## (101) surface of α-cristobalite SiO2 with 4.9 Q³ silanols per nm², reaction O-SiH2(NEt2)* + N2H4 → O-SiH2(NHNH2)* + HNEt2 (co-reactant's ligand exchange; following O-H* + SiH2(NEt2)2 → O-SiH2(NEt2)* + HNEt2; the grafted Si is bonded to one O of the surface), simulation box cross-sectional area: 1.63 nm2
r²SCAN+rVV10 results
remark: this method missed its lab check on barriers; a higher saddle may lie on the way
activation barrier (from the adsorbed state): 0.72 eV
transition-state energy (relative to the separated reactants): -0.18 eV
overall barrier (largest rise from any state to a later one, desorption included): 0.99 eV